Formula  Space group  System  Method  Result  experiment
rock-salt YBi  Fm-3m  -  PBE  ρ 7.79 g/cm3; formation energy with respect to competing phases -229 meV per atom; atomization energy per atom 4.28 eV/atom; total DOS at the Fermi energy 0.15 per eV per atom  -
YBO<sub>3</sub>  Cm  non-spin-polarized  r2SCAN  ρ 4.56 g/cm3; atomization energy per atom 7.06 eV/atom  -
sodium iron sulfide Na<sub>7</sub>Fe<sub>2</sub>S<sub>6</sub>  C2/m  -  r2SCAN  ρ 2.37 g/cm3; formation energy with respect to competing phases 6 meV per atom; atomization energy per atom 3.43 eV/atom  -
Mn<sub>4</sub>O(CN<sub>2</sub>)<sub>3</sub>  C2  -  r2SCAN  ρ 3.75 g/cm3; formation energy with respect to competing phases 31 meV per atom; atomization energy per atom 5.32 eV/atom  -
Fe(SO4)F2  P4/n  -  r2SCAN+U  ρ 2.63 g/cm3  -
gold aluminum oxide AuAlO<sub>3</sub>  C2/m  -  r2SCAN+rVV10  ρ 7.42 g/cm3; formation energy with respect to competing phases 130 meV per atom; atomization energy per atom 4.86 eV/atom  -
Ca-Hg-Pb compound Ca<sub>2</sub>HgPb  Fm-3m  -  PBE  ρ 6.95 g/cm3; formation energy with respect to competing phases -65 meV per atom; atomization energy per atom 2.34 eV/atom; total DOS at the Fermi energy 0.04 per eV per atom  -
MnZn3  P4/mmm  -  PBE  ρ 7.51 g/cm3; formation energy with respect to competing phases -8 meV per atom; atomization energy per atom 1.83 eV/atom; total DOS at the Fermi energy 0.38 per eV per atom  -
Mg<sub>5</sub>O<sub>4</sub>Te  P4/nmm  -  r2SCAN+rVV10  ρ 3.85 g/cm3; formation energy with respect to competing phases 205 meV per atom; atomization energy per atom 4.72 eV/atom  -
thallium chromium chloride TlCrCl<sub>3</sub>  C2/c  -  r2SCAN+U  ρ 4.58 g/cm3; formation energy with respect to competing phases -9 meV per atom  -
Ba2EuBiO6  R-3  -  r2SCAN  ρ 7.47 g/cm3; formation energy with respect to competing phases -95 meV per atom; atomization energy per atom 5.03 eV/atom  -
Ba<sub>2</sub>CoO<sub>3</sub>I  P4/nmm  -  r2SCAN+U+rVV10  ρ 5.99 g/cm3  -
Fe4F13  C2/m  -  r2SCAN+U  ρ 3.58 g/cm3; formation energy with respect to competing phases 61 meV per atom  -
MgBe2As2  P-3m1  -  r2SCAN  ρ 4.02 g/cm3; formation energy with respect to competing phases -62 meV per atom; atomization energy per atom 3.45 eV/atom  -
vanadium tungsten gallium carbide V<sub>4</sub>WGaC<sub>4</sub>  P-6m2  -  r2SCAN  ρ 8.12 g/cm3; formation energy with respect to competing phases 45 meV per atom; atomization energy per atom 6.47 eV/atom; total DOS at the Fermi energy 0.39 per eV per atom  -
Ti-W compound TiW<sub>2</sub>  I4/mmm  -  r2SCAN  ρ 14.44 g/cm3; atomization energy per atom 6.90 eV/atom; total DOS at the Fermi energy 0.97 per eV per atom  -
rhodium phosphide Rh<sub>3</sub>P  Cmcm  -  r2SCAN  ρ 10.09 g/cm3; formation energy with respect to competing phases 98 meV per atom; atomization energy per atom 5.46 eV/atom; total DOS at the Fermi energy 0.72 per eV per atom  -
molybdenum iodide MoI<sub>3</sub>  P-62m  -  r2SCAN+rVV10  ρ 5.50 g/cm3; atomization energy per atom 2.96 eV/atom  -
ThGeOTe<sub>2</sub>  P4/nmm  -  r2SCAN+rVV10  ρ 7.81 g/cm3; formation energy with respect to competing phases 38 meV per atom; atomization energy per atom 5.40 eV/atom; total DOS at the Fermi energy 0.07 per eV per atom  -
NaSiO<sub>2</sub>(OH)  P1  -  r2SCAN+rVV10  ρ 2.43 g/cm3; atomization energy per atom 5.13 eV/atom  -
cesium sodium tin selenide CsNaSnSe<sub>2</sub>  Pnma  -  r2SCAN+rVV10  ρ 4.29 g/cm3; atomization energy per atom 3.21 eV/atom  -
erbium chloride ErCl<sub>3</sub>  Pnma  -  r2SCAN  ρ 4.66 g/cm3; formation energy with respect to competing phases 56 meV per atom  ErCl3 (C2/m): density 3.77 g/cm³
Er3Ag3Sb4  I-43d  -  r2SCAN  ρ 9.09 g/cm3; formation energy with respect to competing phases 136 meV per atom  -
vanadium chromium carbide V<sub>5</sub>Cr<sub>2</sub>C<sub>5</sub>  C2/m  -  r2SCAN  ρ 5.78 g/cm3; formation energy with respect to competing phases 67 meV per atom; atomization energy per atom 6.14 eV/atom; total DOS at the Fermi energy 0.51 per eV per atom  -